* monoclinic Sr2ZrCAs4 (C2/m): PBE formation energy -0.10 eV/atom
* RuIr (P-6m2): MACE-MPA-0 (machine-learned potential) formation energy -0.03 eV/atom
* orthorhombic Pb2BiTaO6 (Pmm2): MACE-MPA-0 (machine-learned potential) (remark: doubtful: it includes the strain energy of another functional's geometry) formation energy -1.85 eV/atom
* orthorhombic Sr2ZrGeO6 (Pmm2): MACE-MPA-0+D3(BJ) (machine-learned potential) formation energy -2.96 eV/atom
* InGa (I-4m2): PBE formation energy 0.09 eV/atom
* rhombohedral MgCdSiGeO6 (R3): PBEsol formation energy -2.08 eV/atom
* orthorhombic hafnium orthosilicate (HfSiO4) (Fmmm): MS2 (remark: doubtful: it includes the strain energy of another functional's geometry) formation energy -3.10 eV/atom; vs experiment: HfSiO4 (hafnon (zircon structure), I41/amd): formation enthalpy -2050.6 kJ/mol (298 K, drop solution calorimetry)
* rhombohedral InBiNi2O6 (R3): PBE (remark: doubtful: it includes the strain energy of another functional's geometry) formation energy -1.00 eV/atom
* tetragonal HfSnSi2O8 (I-4m2): revPBE (remark: doubtful: it includes the strain energy of another functional's geometry) formation energy -2.41 eV/atom
* Ca2TiSnO6 (P4/mmm): PBE formation energy -2.55 eV/atom
* Al5GaN6 (P31m): r2SCAN formation energy -1.47 eV/atom
* Ba2SrTi3O9 (Amm2): PBEsol formation energy -3.27 eV/atom